Simulation summary

MACE-MPA-0 (machine-learned potential) predicts that IrAlO4 in Cmmm has a heat of formation of -1.76 eV atom⁻¹.